Relaxed structures from a DFT study of Si on W's site paired with one W vacancy in WSi2 (I4/mmm)

They can include metastable forms and reference structures, such as a clean host or a free molecule. Learned potentials proposed many of the starting structures, and made any amorphous part.

A periodic cell (Si201W98), relaxed in r2SCAN:
299
Lattice="0 0 15.6073 0 -16.057 0 16.057 0 0" pbc="T T T"
W 16.05 -16.005 0
Si 15.817 -13.076 0.001
W 6.428 -12.853 0
W 12.898 -12.852 0
W 3.25 -12.848 0
W 9.667 -12.844 0
W 6.411 -9.634 0
W 9.614 -9.634 0
W 12.846 -9.619 0
W 16.054 -9.595 0
W 3.211 -6.433 0
W 6.426 -6.418 0
W 9.633 -6.424 0
W 12.84 -6.419 0
W 16.048 -6.417 0
W 0.001 -3.178 0
W 3.21 -3.23 0
W 6.42 -3.211 0
W 9.63 -3.215 0
W 12.843 -3.21 0
W 3.226 0.002 0
W 6.426 -0.005 0
W 9.635 -0.002 0
W 12.831 -0.013 0
Si 1.768 -11.076 1.242
Si 14.352 -14.55 1.339
Si 1.662 -14.456 1.282
Si 4.841 -14.457 1.299
Si 8.027 -14.453 1.287
Si 11.227 -14.463 1.294
Si 4.788 -11.189 1.26
Si 8.023 -11.245 1.293
Si 11.238 -11.226 1.29
Si 14.444 -11.181 1.283
Si 1.656 -8.056 1.26
Si 4.782 -8.062 1.255
Si 8.022 -8.015 1.293
Si 11.231 -8.016 1.289
Si 14.444 -8.003 1.299
Si 1.599 -4.821 1.293
Si 4.829 -4.822 1.293
Si 8.023 -4.822 1.287
Si 11.233 -4.818 1.289
Si 14.449 -4.817 1.287
Si 1.619 -1.607 1.29
Si 4.828 -1.614 1.289
Si 8.026 -1.611 1.289
Si 11.222 -1.623 1.292
Si 14.439 -1.618 1.294
Si 0.015 -12.829 2.607
Si 3.229 -12.848 2.607
Si 6.411 -12.829 2.607
Si 9.634 -12.844 2.615
Si 12.836 -12.838 2.614
Si 3.22 -9.625 2.609
Si 6.431 -9.63 2.613
Si 9.63 -9.63 2.615
Si 12.845 -9.625 2.614
Si 16.054 -9.616 2.607
Si 0.016 -6.433 2.607
Si 3.215 -6.414 2.613
Si 6.406 -6.439 2.606
Si 9.63 -6.42 2.615
Si 12.841 -6.416 2.615
Si 0.001 -3.21 2.615
Si 3.215 -3.215 2.615
Si 6.425 -3.215 2.615
Si 9.628 -3.216 2.615
Si 12.841 -3.216 2.615
Si 0.007 -0.009 2.613
Si 3.219 0.001 2.614
Si 6.428 -0.003 2.615
Si 9.628 -0.004 2.615
Si 12.82 -0.024 2.63
W 4.824 -14.453 3.907
W 11.24 -14.451 3.902
W 14.449 -14.453 3.892
W 1.604 -14.443 3.88
W 8.029 -14.448 3.899
W 1.604 -11.241 3.877
W 4.818 -11.231 3.897
W 8.031 -11.242 3.903
W 11.243 -11.237 3.9
W 14.458 -11.24 3.88
W 1.613 -8.027 3.897
W 4.816 -8.029 3.896
W 8.03 -8.027 3.905
W 11.24 -8.028 3.902
W 14.449 -8.021 3.907
W 1.603 -4.814 3.903
W 4.817 -4.815 3.905
W 8.025 -4.82 3.902
W 11.238 -4.816 3.902
W 14.453 -4.815 3.899
W 1.607 -1.601 3.9
W 4.816 -1.605 3.902
W 8.028 -1.607 3.902
W 11.236 -1.609 3.905
W 14.45 -1.604 3.902
Si -0.001 -12.845 5.187
Si 3.216 -12.847 5.19
Si 6.426 -12.845 5.191
Si 9.633 -12.844 5.192
Si 12.842 -12.844 5.192
Si 3.212 -9.633 5.186
Si 6.428 -9.632 5.193
Si 9.634 -9.632 5.192
Si 12.846 -9.63 5.193
Si 16.055 -9.628 5.19
Si -0.001 -6.418 5.191
Si 3.212 -6.417 5.193
Si 6.422 -6.423 5.192
Si 9.633 -6.422 5.192
Si 12.845 -6.42 5.192
Si 0.001 -3.211 5.192
Si 3.213 -3.211 5.192
Si 6.422 -3.212 5.192
Si 9.629 -3.215 5.193
Si 12.845 -3.214 5.192
Si 0 -0.002 5.192
Si 3.214 0.001 5.192
Si 6.425 0.001 5.192
Si 9.631 0.001 5.192
Si 12.845 0.001 5.198
Si 1.608 -14.45 6.511
Si 4.819 -14.45 6.516
Si 8.029 -14.45 6.514
Si 11.239 -14.451 6.516
Si 14.449 -14.452 6.513
Si 1.606 -11.238 6.507
Si 4.82 -11.238 6.514
Si 8.029 -11.239 6.515
Si 11.24 -11.238 6.515
Si 14.451 -11.237 6.511
Si 1.607 -8.025 6.514
Si 4.819 -8.026 6.513
Si 8.028 -8.026 6.515
Si 11.24 -8.026 6.515
Si 14.451 -8.026 6.516
Si 1.606 -4.816 6.515
Si 4.818 -4.816 6.515
Si 8.027 -4.818 6.514
Si 11.239 -4.817 6.515
Si 14.451 -4.816 6.514
Si 1.607 -1.605 6.515
Si 4.818 -1.605 6.515
Si 8.028 -1.606 6.515
Si 11.237 -1.607 6.515
Si 14.45 -1.606 6.516
W 0.002 -16.054 7.803
W 3.211 -16.054 7.803
W 9.634 -16.055 7.803
W -0.002 -12.846 7.803
W 3.21 -12.844 7.803
W 6.423 -12.845 7.803
W 9.637 -12.844 7.803
W 12.848 -12.843 7.803
W 0.001 -9.635 7.803
W 3.212 -9.633 7.803
W 6.423 -9.634 7.803
W 9.635 -9.634 7.803
W 12.848 -9.634 7.803
W 0 -6.421 7.803
W 3.211 -6.421 7.803
W 6.424 -6.421 7.803
W 9.634 -6.423 7.803
W 12.846 -6.421 7.803
W 0.001 -3.208 7.803
W 3.21 -3.21 7.803
W 6.422 -3.21 7.803
W 9.633 -3.212 7.803
W 12.846 -3.21 7.803
W 6.423 0.002 7.803
W 12.844 -0.001 7.803
Si 1.608 -14.45 9.096
Si 4.819 -14.45 9.091
Si 8.029 -14.45 9.092
Si 11.239 -14.451 9.091
Si 14.449 -14.452 9.094
Si 1.606 -11.238 9.099
Si 4.82 -11.238 9.093
Si 8.029 -11.239 9.091
Si 11.24 -11.238 9.092
Si 14.451 -11.237 9.096
Si 1.607 -8.025 9.093
Si 4.819 -8.026 9.094
Si 8.028 -8.026 9.091
Si 11.24 -8.026 9.092
Si 14.451 -8.026 9.091
Si 1.606 -4.816 9.091
Si 4.818 -4.816 9.091
Si 8.027 -4.818 9.093
Si 11.239 -4.817 9.092
Si 14.451 -4.816 9.092
Si 1.607 -1.605 9.092
Si 4.818 -1.605 9.092
Si 8.028 -1.606 9.092
Si 11.237 -1.607 9.092
Si 14.45 -1.606 9.091
Si -0.001 -12.845 10.42
Si 3.217 -12.847 10.416
Si 6.426 -12.845 10.416
Si 9.633 -12.844 10.415
Si 12.842 -12.844 10.415
Si 3.212 -9.633 10.42
Si 6.428 -9.632 10.414
Si 9.634 -9.632 10.415
Si 12.846 -9.63 10.414
Si 16.055 -9.628 10.416
Si -0.001 -6.418 10.416
Si 3.212 -6.417 10.414
Si 6.422 -6.423 10.415
Si 9.633 -6.422 10.415
Si 12.845 -6.42 10.415
Si 0.001 -3.211 10.415
Si 3.213 -3.211 10.415
Si 6.422 -3.212 10.415
Si 9.629 -3.215 10.414
Si 12.845 -3.214 10.415
Si 0 -0.002 10.415
Si 3.214 0.001 10.415
Si 6.425 0.001 10.415
Si 9.631 0.001 10.415
Si 12.845 0.001 10.409
W 4.824 -14.453 11.7
W 11.24 -14.451 11.705
W 14.449 -14.453 11.715
W 1.604 -14.443 11.727
W 8.029 -14.448 11.707
W 1.604 -11.241 11.73
W 4.818 -11.231 11.71
W 8.031 -11.241 11.704
W 11.243 -11.237 11.707
W 14.458 -11.24 11.726
W 1.613 -8.027 11.71
W 4.816 -8.029 11.711
W 8.03 -8.027 11.702
W 11.24 -8.028 11.705
W 14.449 -8.021 11.7
W 1.603 -4.814 11.704
W 4.817 -4.815 11.702
W 8.025 -4.82 11.705
W 11.238 -4.816 11.705
W 14.453 -4.815 11.707
W 1.607 -1.601 11.707
W 4.816 -1.605 11.705
W 8.028 -1.607 11.705
W 11.236 -1.609 11.701
W 14.45 -1.604 11.705
Si 0.016 -12.829 13.001
Si 3.229 -12.848 13
Si 6.411 -12.829 13
Si 9.634 -12.844 12.992
Si 12.836 -12.838 12.993
Si 3.22 -9.625 12.998
Si 6.431 -9.63 12.994
Si 9.63 -9.63 12.992
Si 12.845 -9.625 12.993
Si 16.054 -9.616 13
Si 0.016 -6.433 13
Si 3.215 -6.414 12.994
Si 6.406 -6.439 13.001
Si 9.63 -6.42 12.992
Si 12.842 -6.416 12.992
Si 0.001 -3.21 12.992
Si 3.215 -3.215 12.992
Si 6.425 -3.215 12.992
Si 9.628 -3.216 12.992
Si 12.841 -3.216 12.992
Si 0.007 -0.009 12.993
Si 3.219 0.001 12.993
Si 6.428 -0.003 12.992
Si 9.628 -0.004 12.992
Si 12.821 -0.024 12.977
Si 14.352 -14.55 14.268
Si 1.662 -14.456 14.325
Si 4.841 -14.457 14.308
Si 8.027 -14.453 14.32
Si 11.227 -14.463 14.313
Si 4.788 -11.189 14.347
Si 8.023 -11.245 14.314
Si 11.238 -11.226 14.317
Si 14.444 -11.181 14.324
Si 1.656 -8.056 14.347
Si 8.022 -8.015 14.314
Si 11.231 -8.016 14.318
Si 14.444 -8.003 14.308
Si 1.599 -4.821 14.314
Si 4.829 -4.822 14.314
Si 8.023 -4.822 14.319
Si 11.233 -4.818 14.318
Si 14.449 -4.817 14.32
Si 1.619 -1.607 14.317
Si 4.828 -1.614 14.318
Si 8.026 -1.611 14.318
Si 11.222 -1.623 14.315
Si 14.439 -1.617 14.313
Si 1.767 -11.078 14.364
Si 4.782 -8.062 14.352

A periodic cell (Si201W98), relaxed in r2SCAN:
299
Lattice="0 0 15.6073 0 -16.057 0 16.057 0 0" pbc="T T T"
W 9.63 -16.055 -0.001
W 0.01 -16.014 0.012
W 3.169 -12.854 0.012
W 6.417 -9.634 0
W 3.211 -6.418 -0.001
W 6.423 -6.42 -0.001
W 6.423 -3.211 0.001
W 9.632 -3.21 -0.001
W 12.847 -3.205 0
W 3.232 -0.019 0.003
Si 0.309 -13.155 0.187
Si 14.467 -11.255 1.238
Si 4.837 -14.469 1.302
Si 8.027 -14.451 1.288
Si 11.231 -14.456 1.292
Si 14.38 -14.46 1.273
Si 1.615 -11.168 1.272
Si 4.803 -11.246 1.3
Si 8.026 -11.233 1.288
Si 11.231 -11.218 1.29
Si 1.611 -8.019 1.292
Si 4.823 -8.02 1.288
Si 8.026 -8.024 1.288
Si 11.233 -8.021 1.288
Si 14.43 -8.019 1.29
Si 1.607 -4.815 1.288
Si 4.822 -4.817 1.29
Si 8.028 -4.816 1.289
Si 11.237 -4.814 1.288
Si 14.445 -4.814 1.288
Si 1.624 -1.624 1.302
Si 4.816 -1.603 1.305
Si 8.029 -1.609 1.29
Si 11.232 -1.611 1.288
Si 14.458 -1.591 1.3
Si 1.721 -14.566 1.47
Si 6.419 -12.836 2.611
Si 9.632 -12.842 2.614
Si 12.839 -12.825 2.594
Si 3.223 -9.631 2.609
Si 6.42 -9.633 2.615
Si 9.629 -9.628 2.613
Si 12.853 -9.641 2.601
Si 16.037 -9.627 2.594
Si 3.213 -6.418 2.615
Si 6.423 -6.42 2.615
Si 9.632 -6.42 2.613
Si 12.84 -6.417 2.613
Si 16.054 -6.419 2.614
Si 3.226 -3.213 2.614
Si 6.425 -3.212 2.618
Si 9.633 -3.211 2.615
Si 12.845 -3.208 2.615
Si 16.048 -3.207 2.611
Si 6.425 -0.013 2.614
Si 9.63 -0.001 2.615
Si 12.843 -0.011 2.609
Si 0.036 -16.045 2.657
Si 3.192 -16.037 2.675
Si 0.126 -12.97 2.704
Si 3.2 -12.881 2.657
W 4.829 -14.455 3.909
W 8.016 -14.448 3.902
W 11.256 -14.449 3.9
W 14.461 -14.448 3.881
W 1.603 -11.248 3.881
W 4.822 -11.233 3.899
W 8.029 -11.24 3.899
W 11.237 -11.238 3.9
W 14.457 -11.245 3.858
W 1.604 -8.044 3.9
W 4.814 -8.026 3.902
W 8.026 -8.027 3.901
W 11.24 -8.028 3.899
W 14.45 -8.025 3.9
W 1.603 -4.804 3.902
W 4.816 -4.822 3.903
W 8.028 -4.816 3.902
W 11.239 -4.814 3.901
W 14.452 -4.817 3.899
W 1.61 -1.617 3.909
W 4.833 -1.621 3.909
W 8.034 -1.603 3.903
W 11.238 -1.602 3.902
W 14.445 -1.61 3.899
Si 9.635 -16.055 5.189
Si 0.048 -16.016 5.153
Si 3.167 -16.012 5.156
Si 0.042 -12.887 5.162
Si 3.172 -12.893 5.153
Si 6.421 -12.835 5.197
Si 9.634 -12.842 5.188
Si 12.85 -12.834 5.185
Si 3.217 -9.639 5.193
Si 6.421 -9.633 5.189
Si 9.633 -9.631 5.187
Si 12.85 -9.638 5.179
Si 16.046 -9.638 5.185
Si 3.21 -6.423 5.189
Si 6.422 -6.422 5.189
Si 9.634 -6.422 5.188
Si 12.844 -6.421 5.187
Si 16.055 -6.421 5.188
Si 3.223 -3.21 5.198
Si 6.422 -3.21 5.191
Si 9.634 -3.21 5.189
Si 12.845 -3.209 5.189
Si 16.047 -3.209 5.197
Si 6.422 -0.011 5.198
Si 12.851 -0.005 5.193
Si 4.821 -14.451 6.512
Si 14.449 -14.451 6.506
Si 1.604 -14.448 6.495
Si 8.026 -14.45 6.513
Si 11.243 -14.449 6.511
Si 4.799 -11.256 6.503
Si 14.466 -11.254 6.492
Si 1.606 -11.237 6.506
Si 8.027 -11.236 6.512
Si 11.24 -11.235 6.51
Si 1.604 -8.03 6.511
Si 4.816 -8.028 6.512
Si 8.027 -8.027 6.512
Si 11.24 -8.028 6.509
Si 14.448 -8.027 6.51
Si 1.605 -4.814 6.513
Si 4.818 -4.816 6.514
Si 8.028 -4.816 6.513
Si 11.239 -4.815 6.512
Si 14.448 -4.815 6.512
Si 1.607 -1.609 6.512
Si 4.801 -1.589 6.506
Si 8.029 -1.605 6.514
Si 11.24 -1.604 6.512
Si 14.468 -1.587 6.503
W 3.205 -16.05 7.798
W 6.422 -16.055 7.808
W 9.634 -16.053 7.802
W 12.847 -16.054 7.805
W 0.002 -16.05 7.801
W -0.001 -12.844 7.802
W 3.205 -12.846 7.801
W 6.42 -12.842 7.807
W 9.634 -12.844 7.8
W 12.848 -12.841 7.802
W 3.209 -9.635 7.805
W 6.418 -9.635 7.801
W 9.632 -9.633 7.8
W 12.847 -9.635 7.796
W 16.054 -9.636 7.802
W -0.001 -6.422 7.8
W 3.208 -6.422 7.802
W 6.421 -6.422 7.802
W 9.633 -6.421 7.801
W 12.845 -6.42 7.8
W 3.211 -3.21 7.808
W 6.421 -3.209 7.803
W 9.634 -3.209 7.802
W 12.847 -3.206 7.801
W 16.054 -3.208 7.807
Si 1.602 -14.447 9.086
Si 4.818 -14.449 9.094
Si 8.027 -14.449 9.092
Si 11.238 -14.448 9.09
Si 14.445 -14.448 9.097
Si 1.603 -11.233 9.097
Si 4.814 -11.238 9.091
Si 8.025 -11.237 9.091
Si 11.238 -11.236 9.088
Si 14.448 -11.236 9.093
Si 1.604 -8.026 9.09
Si 4.814 -8.027 9.091
Si 8.025 -8.027 9.09
Si 11.239 -8.027 9.088
Si 14.448 -8.026 9.088
Si 1.604 -4.815 9.092
Si 4.816 -4.815 9.091
Si 8.027 -4.815 9.09
Si 11.239 -4.813 9.09
Si 14.449 -4.813 9.091
Si 1.604 -1.606 9.094
Si 4.816 -1.603 9.09
Si 8.027 -1.604 9.091
Si 11.24 -1.602 9.091
Si 14.45 -1.602 9.091
Si 3.207 -16.052 10.412
Si 6.421 -16.055 10.415
Si 9.632 -16.055 10.413
Si 12.843 -16.053 10.415
Si 16.053 -16.055 10.417
Si 3.21 -12.841 10.417
Si 6.42 -12.842 10.415
Si 9.63 -12.841 10.412
Si 12.837 -12.84 10.414
Si 16.053 -12.841 10.426
Si 3.208 -9.631 10.415
Si 6.42 -9.632 10.413
Si 9.63 -9.629 10.411
Si 12.842 -9.63 10.411
Si 16.052 -9.625 10.414
Si 3.21 -6.42 10.413
Si 6.421 -6.421 10.413
Si 9.633 -6.421 10.412
Si 12.841 -6.418 10.411
Si 16.053 -6.418 10.412
Si 3.21 -3.209 10.415
Si 6.423 -3.211 10.412
Si 9.633 -3.209 10.413
Si 12.844 -3.208 10.413
Si 16.054 -3.208 10.415
W 1.6 -14.445 11.727
W 4.811 -14.448 11.707
W 8.024 -14.448 11.706
W 11.234 -14.45 11.7
W 14.449 -14.439 11.724
W 1.594 -11.237 11.724
W 4.812 -11.236 11.706
W 8.023 -11.238 11.704
W 11.231 -11.232 11.698
W 14.445 -11.233 11.714
W 1.605 -8.022 11.7
W 4.814 -8.026 11.703
W 8.024 -8.026 11.703
W 11.236 -8.024 11.701
W 14.444 -8.019 11.698
W 1.603 -4.812 11.706
W 4.816 -4.815 11.704
W 8.027 -4.815 11.702
W 11.238 -4.812 11.703
W 14.45 -4.811 11.704
W 1.603 -1.599 11.707
W 4.819 -1.607 11.702
W 8.027 -1.604 11.704
W 11.238 -1.602 11.703
W 14.448 -1.6 11.706
Si 12.841 -16.052 12.996
Si 3.213 -12.835 13.005
Si 6.42 -12.84 12.993
Si 9.629 -12.84 12.991
Si 12.823 -12.83 12.993
Si 16.038 -12.826 13.02
Si 3.207 -9.629 12.996
Si 6.419 -9.63 12.995
Si 9.627 -9.626 12.991
Si 12.847 -9.634 12.998
Si 16.042 -9.611 12.994
Si 3.213 -6.417 12.992
Si 6.423 -6.419 12.993
Si 9.631 -6.418 12.993
Si 12.838 -6.415 12.991
Si 16.052 -6.416 12.991
Si 3.215 -3.214 12.993
Si 6.425 -3.212 12.993
Si 9.631 -3.211 12.993
Si 12.842 -3.207 12.995
Si 16.053 -3.208 12.993
Si 3.231 -0.019 12.99
Si 6.426 -0.002 12.993
Si 9.629 -0.001 12.992
Si 16.047 -0.001 13.005
Si 1.699 -14.544 14.308
Si 4.828 -14.461 14.316
Si 8.026 -14.452 14.317
Si 11.226 -14.458 14.308
Si 14.397 -14.449 14.328
Si 1.604 -11.185 14.328
Si 4.809 -11.234 14.321
Si 8.022 -11.234 14.318
Si 11.226 -11.219 14.309
Si 14.439 -11.227 14.348
Si 1.613 -8.014 14.308
Si 4.823 -8.019 14.316
Si 8.024 -8.024 14.318
Si 11.232 -8.02 14.316
Si 14.431 -8.014 14.309
Si 1.607 -4.814 14.317
Si 4.821 -4.816 14.318
Si 8.027 -4.815 14.318
Si 11.237 -4.812 14.318
Si 14.446 -4.81 14.318
Si 1.616 -1.616 14.316
Si 4.827 -1.614 14.316
Si 8.029 -1.609 14.318
Si 11.231 -1.611 14.316
Si 14.446 -1.597 14.321
W 6.399 -12.845 15.605
W 9.639 -12.843 15.605
W 12.815 -12.833 15.595
W 3.219 -9.62 15.604
W 9.624 -9.63 15.605
W 12.823 -9.611 15.602
W 16.045 -9.603 15.595
W 9.631 -6.419 15.605
W 12.842 -6.412 15.605
W 16.055 -6.427 15.605
W 0 -3.187 15.605
W 3.214 -3.213 15.605
W 6.425 -0.002 15.605
W 12.832 -0.007 15.604

A periodic cell (Si201W98), relaxed in r2SCAN:
299
Lattice="0 0 15.6073 0 -16.057 0 16.057 0 0" pbc="T T T"
W 9.635 -16.052 0.004
Si 2.365 -12.839 0.008
W 6.461 -12.84 0.004
W 9.643 -12.84 0.004
W 12.838 -12.84 0.004
W 3.227 -9.574 0.004
W 6.442 -9.615 0.004
W 9.635 -9.627 0.004
W 12.833 -9.617 0.004
W 16.025 -9.576 0.004
W 3.213 -6.418 0.004
W 6.426 -6.412 0.004
W 9.632 -6.416 0.004
W 12.838 -6.409 0.004
W 16.048 -6.421 0.004
W 3.213 -3.204 0.004
W 6.426 -3.211 0.004
W 9.633 -3.206 0.004
W 12.838 -3.213 0.004
W 16.048 -3.201 0.004
W 3.228 -0.049 0.004
W 6.442 -0.008 0.004
W 12.833 -0.005 0.004
W 16.025 -0.046 0.004
Si 4.798 -14.411 1.242
Si 4.798 -11.268 1.242
Si 1.505 -14.574 1.284
Si 8.035 -14.454 1.297
Si 11.245 -14.453 1.296
Si 14.503 -14.389 1.251
Si 14.503 -11.29 1.251
Si 8.035 -11.226 1.297
Si 11.245 -11.227 1.296
Si 1.505 -11.105 1.284
Si 1.605 -8.004 1.304
Si 4.834 -8.02 1.296
Si 8.03 -8.024 1.293
Si 11.239 -8.026 1.292
Si 14.42 -8.011 1.301
Si 1.603 -4.811 1.292
Si 4.822 -4.811 1.292
Si 8.03 -4.811 1.293
Si 11.232 -4.811 1.294
Si 14.441 -4.811 1.294
Si 1.605 -1.619 1.303
Si 4.834 -1.603 1.296
Si 8.03 -1.598 1.293
Si 11.239 -1.596 1.292
Si 14.42 -1.611 1.301
Si 3.213 -16.054 2.597
Si 9.635 -16.053 2.616
Si 6.412 -16.037 2.604
Si 12.858 -16.033 2.606
Si 3.235 -12.84 2.58
Si 6.434 -12.84 2.605
Si 9.637 -12.84 2.615
Si 12.841 -12.84 2.61
Si 16.033 -12.84 2.573
Si 3.212 -9.625 2.597
Si 6.412 -9.642 2.604
Si 9.635 -9.626 2.616
Si 12.858 -9.646 2.606
Si 16.026 -9.597 2.623
Si 3.216 -6.414 2.618
Si 6.426 -6.417 2.617
Si 9.632 -6.418 2.616
Si 12.836 -6.414 2.619
Si 16.049 -6.411 2.618
Si 3.216 -3.209 2.618
Si 6.426 -3.206 2.617
Si 9.632 -3.204 2.616
Si 12.836 -3.208 2.619
Si 16.049 -3.211 2.618
Si 16.026 -0.025 2.623
W 1.604 -14.444 3.868
W 4.817 -14.446 3.896
W 8.031 -14.446 3.909
W 11.239 -14.446 3.909
W 14.45 -14.448 3.908
W 1.604 -11.235 3.868
W 4.817 -11.234 3.896
W 8.031 -11.233 3.909
W 11.239 -11.233 3.909
W 14.45 -11.231 3.908
W 1.603 -8.018 3.911
W 4.819 -8.021 3.909
W 8.027 -8.023 3.907
W 11.239 -8.023 3.907
W 14.443 -8.016 3.914
W 1.604 -4.811 3.905
W 4.818 -4.811 3.907
W 8.028 -4.811 3.908
W 11.235 -4.811 3.909
W 14.446 -4.811 3.909
W 1.603 -1.605 3.911
W 4.819 -1.602 3.909
W 8.027 -1.599 3.907
W 11.239 -1.599 3.907
W 14.443 -1.606 3.914
Si 0 -16.052 5.197
Si 3.21 -16.05 5.188
Si 9.633 -16.051 5.196
Si 6.421 -16.048 5.192
Si 12.844 -16.049 5.196
Si 3.213 -12.84 5.18
Si 6.428 -12.84 5.193
Si 9.634 -12.84 5.196
Si 12.839 -12.84 5.197
Si 16.054 -12.84 5.175
Si 0 -9.627 5.197
Si 3.21 -9.629 5.188
Si 6.421 -9.632 5.192
Si 9.633 -9.629 5.196
Si 12.844 -9.63 5.196
Si 3.212 -6.416 5.197
Si 6.422 -6.418 5.197
Si 9.632 -6.42 5.196
Si 12.839 -6.415 5.2
Si 16.055 -6.415 5.198
Si 3.212 -3.206 5.197
Si 6.422 -3.204 5.197
Si 9.632 -3.202 5.196
Si 12.839 -3.207 5.2
Si 16.055 -3.207 5.198
Si 1.606 -14.446 6.51
Si 4.815 -14.446 6.512
Si 8.027 -14.446 6.518
Si 11.239 -14.446 6.518
Si 14.451 -14.446 6.515
Si 1.606 -11.233 6.51
Si 4.815 -11.233 6.512
Si 8.027 -11.233 6.518
Si 11.239 -11.233 6.518
Si 14.451 -11.233 6.515
Si 1.605 -8.022 6.517
Si 4.817 -8.025 6.517
Si 8.026 -8.024 6.517
Si 11.237 -8.023 6.517
Si 14.448 -8.023 6.519
Si 1.605 -4.811 6.518
Si 4.817 -4.811 6.518
Si 8.027 -4.811 6.517
Si 11.235 -4.811 6.518
Si 14.448 -4.811 6.519
Si 1.605 -1.6 6.517
Si 4.817 -1.598 6.517
Si 8.026 -1.598 6.517
Si 11.237 -1.599 6.517
Si 14.448 -1.6 6.519
W 6.421 -16.05 7.808
W 9.633 -16.051 7.808
W 12.843 -16.052 7.808
W 0.003 -16.05 7.808
W 3.208 -16.049 7.808
W 0.004 -12.84 7.808
W 3.207 -12.84 7.808
W 6.417 -12.84 7.808
W 9.633 -12.84 7.808
W 12.848 -12.84 7.808
W 0.003 -9.63 7.808
W 3.208 -9.63 7.808
W 6.421 -9.629 7.808
W 9.633 -9.629 7.808
W 12.843 -9.627 7.808
W -0.001 -6.417 7.808
W 3.21 -6.418 7.808
W 6.421 -6.418 7.808
W 9.631 -6.418 7.808
W 12.842 -6.416 7.808
W -0.001 -3.205 7.808
W 3.21 -3.205 7.808
W 6.421 -3.205 7.808
W 9.631 -3.205 7.808
W 12.842 -3.206 7.808
Si 1.606 -14.446 9.105
Si 4.816 -14.446 9.103
Si 8.027 -14.446 9.097
Si 11.239 -14.446 9.097
Si 14.451 -14.446 9.1
Si 1.606 -11.233 9.105
Si 4.816 -11.233 9.103
Si 8.027 -11.233 9.097
Si 11.239 -11.233 9.097
Si 14.451 -11.233 9.1
Si 1.605 -8.022 9.098
Si 4.817 -8.025 9.098
Si 8.026 -8.024 9.098
Si 11.237 -8.023 9.098
Si 14.448 -8.023 9.096
Si 1.605 -4.811 9.098
Si 4.817 -4.811 9.098
Si 8.027 -4.811 9.098
Si 11.235 -4.811 9.097
Si 14.448 -4.811 9.097
Si 1.605 -1.6 9.098
Si 4.817 -1.598 9.098
Si 8.026 -1.598 9.098
Si 11.237 -1.599 9.098
Si 14.448 -1.599 9.096
Si 0 -16.052 10.419
Si 3.21 -16.05 10.427
Si 9.633 -16.051 10.419
Si 6.421 -16.048 10.423
Si 12.844 -16.049 10.419
Si 3.213 -12.84 10.436
Si 6.428 -12.84 10.422
Si 9.634 -12.84 10.419
Si 12.839 -12.84 10.418
Si 16.054 -12.84 10.441
Si 0 -9.627 10.419
Si 3.21 -9.629 10.427
Si 6.421 -9.632 10.423
Si 9.633 -9.629 10.419
Si 12.844 -9.63 10.419
Si 3.212 -6.417 10.419
Si 6.422 -6.418 10.418
Si 9.632 -6.42 10.419
Si 12.839 -6.415 10.416
Si 16.055 -6.416 10.417
Si 3.212 -3.206 10.419
Si 6.423 -3.204 10.418
Si 9.632 -3.202 10.419
Si 12.839 -3.207 10.416
Si 16.055 -3.207 10.417
W 1.605 -14.444 11.748
W 4.817 -14.446 11.718
W 8.031 -14.446 11.707
W 11.239 -14.446 11.706
W 14.45 -14.448 11.707
W 1.605 -11.236 11.748
W 4.817 -11.233 11.718
W 8.031 -11.233 11.707
W 11.239 -11.233 11.706
W 14.45 -11.231 11.707
W 1.603 -8.018 11.705
W 4.819 -8.02 11.706
W 8.027 -8.023 11.709
W 11.239 -8.023 11.709
W 14.443 -8.016 11.702
W 1.604 -4.811 11.71
W 4.818 -4.811 11.708
W 8.028 -4.811 11.707
W 11.235 -4.811 11.707
W 14.446 -4.811 11.707
W 1.603 -1.605 11.705
W 4.819 -1.602 11.706
W 8.027 -1.599 11.709
W 11.239 -1.599 11.709
W 14.443 -1.606 11.702
Si 3.213 -16.054 13.018
Si 9.635 -16.053 12.999
Si 6.412 -16.037 13.011
Si 12.858 -16.033 13.01
Si 3.236 -12.84 13.036
Si 6.434 -12.84 13.01
Si 9.637 -12.84 13
Si 12.841 -12.84 13.005
Si 16.033 -12.84 13.042
Si 3.213 -9.625 13.018
Si 6.412 -9.642 13.011
Si 9.635 -9.626 12.999
Si 12.858 -9.647 13.01
Si 16.027 -9.597 12.993
Si 3.216 -6.414 12.997
Si 6.426 -6.417 12.998
Si 9.632 -6.418 12.999
Si 12.836 -6.414 12.996
Si 16.049 -6.412 12.997
Si 3.216 -3.209 12.997
Si 6.426 -3.206 12.998
Si 9.632 -3.204 12.999
Si 12.836 -3.208 12.996
Si 16.049 -3.211 12.997
Si 16.027 -0.025 12.993
Si 1.507 -14.572 14.332
Si 8.035 -14.454 14.319
Si 11.245 -14.453 14.319
Si 8.035 -11.226 14.319
Si 11.245 -11.227 14.319
Si 1.506 -11.107 14.332
Si 1.605 -8.004 14.312
Si 4.834 -8.02 14.319
Si 8.03 -8.024 14.322
Si 11.24 -8.026 14.324
Si 14.42 -8.011 14.315
Si 1.603 -4.811 14.324
Si 4.822 -4.811 14.323
Si 8.031 -4.811 14.322
Si 11.232 -4.811 14.322
Si 14.441 -4.811 14.321
Si 1.605 -1.619 14.312
Si 4.834 -1.603 14.319
Si 8.03 -1.598 14.322
Si 11.24 -1.596 14.324
Si 14.42 -1.611 14.315
Si 4.797 -14.411 14.373
Si 14.503 -14.389 14.364
Si 4.797 -11.269 14.373
Si 14.503 -11.29 14.364
